Computed values

PBE0-D3(BJ) on r2SCAN+rVV10 geometries predicts that the reaction Si-C + H2O → Si-OH + H-C of one molecule with one Si-C bond in hydrogenated amorphous silicon-carbon alloy (a-SiC:H) with 42 at.% H (model composition Si₄₀C₄₄H₆₀) (at one 1.9 Å bond picked as typical, with the attacked Si bonded to 4 C, and the leaving C to 2 H and 2 Si at angles of 106°, 108° and 109° to the bond) (remark: not checked against measurements; the glass is a bond-switching model) has an energy of the molecule beside the bond before it reacts (relative to the free gas and the empty glass) of -0.21 eV.
rev-vdW-DF2 on r2SCAN+rVV10 geometries predicts that the reaction Si-O + H2S → Si-SH + H-O of one molecule with one Si-O bond in SiO₂ in non-crystalline form (at one 1.63 Å bond picked for a low transition state, with the attacked Si bonded to 4 O, and the leaving O to 2 Si at an angle of 117° to the bond) (remark: not checked against measurements; a learned potential made the glass) has an energy of the molecule beside the bond before it reacts (relative to the free gas and the empty glass) of -0.19 eV.